At the HSE06 on r²SCAN geometries level, a Ga atom (bonded to 5 O; 2.60 Å from the defect) at interstitial H (charge +1; as a hydroxyl; nearest metals Ga at 2.3 Å, Ga at 2.4 Å, Ga at 2.6 Å, Ga at 3.3 Å and Ga at 3.3 Å) in amorphous Ga-Zn-O with Ga:Zn = 2:1 (remark: such values missed their lab check; a learned potential made the glass) shows a C_Q (e²qQ/h) of ⁷¹Ga of 18.9 MHz. At the LAK + Landauer transport level, the bcc-W Σ11[1-10](113) STGB with Cl impurities (interstitial, 1.0 solute atoms per nm²) (remark: the same calculation in r2SCAN missed its lab check on pure metals' clean boundaries; may not be converged) shows an added area-specific resistance vs. the undoped boundary of 0.24 fΩ m², a specific resistance of 1.72 fΩ m², a mean reflection coefficient for electrons of 56.3 % and a ballistic Landauer conductance per unit area of 0.3284 ×10¹⁵ S/m². According to HSE06, a defect pair of Si substituting for Ge and Ga substituting for Ge in tetragonal GeO₂ (charge +1, spin 1, about Cs symmetry, nucleus: O with 3 Ge at 1.89 to 1.90 Å, 2.64 Å from the atom with the most spin, mean of 2 alike) has a net p-electron spin within the atom's projector augmented-wave sphere of 0.026 electrons. At the BEEF-vdW on rev-vdW-DF2 geometries level, an ordered monolayer of the phosphonic acid C12H27O3P (R-PO(OH)2 → RPO3H* + ½ H2, R = dodecyl) on (111) face of bare platinum (remark: not checked against measurements; a small difference, which magnifies errors; at one density or more, includes a rearrangement of the surface) shows a grafting energy per additional molecule between grafting densities of 4.28 and 5.00 nm⁻² (negative = favourable) of -0.3 eV. At the r2SCAN level, an O atom (bonded to 4 Ga; 2.72 Å from the defect) at interstitial H (charge -1; as H on metal; nearest metals Ga at 1.6 Å, Ga at 2.0 Å, Ga at 2.7 Å, Ga at 2.9 Å and Ga at 2.9 Å) in amorphous Ga2O3 (remark: not checked against measurements; a learned potential made the glass; usually not the lowest form at this charge; without the cell's charged background, about 0.2 eV higher per unit of positive charge; with the core hole its sign may differ) shows an O 1s binding energy shift without final-state effects, relative to the O average in the defect-free film of 0.23 eV and an O 1s BE shift (initial state only, same atom, defective minus pristine) of -0.16 eV. According to ωB97X-D3(BJ), the gas-phase abstraction WH2Cp2 + CF3 → WHCp2 + CHF3 has a length of the first reactant's tungsten–hydrogen bond undergoing reaction of 1.70 Å, a Mayer bond index for the W-H bond that reacts in the first reactant of 0.90 and a first reactant's Hirshfeld charge on tungsten of 0.17 e. At the r²SCAN with semicore states level, a Zn atom (bonded to 4 O at 1.91 to 2.33 Å) in amorphous In-Ga-Zn oxide (In:Ga:Zn = 1:3:6) (defect-free, quenched sample 7) (remark: such values missed their lab check; a learned potential made the glass) shows a C_Q (e²qQ/h) of ⁶⁷Zn of 34.1 MHz. At the RPBE//rev-vdW-DF2 level, SiH₃CH₃ on Si-terminated C54 TiSi₂(111) with 5.9 preadsorbed I atoms per nm² (1.36 nm² cell) (remark: the same calculation in rev-vdW-DF2 missed its lab check on clean surfaces; the layer has a lower arrangement that the search missed; it binds differently on the clean surface) shows a shift in adsorption energy vs. the clean surface (positive if weaker) of 0.15 eV.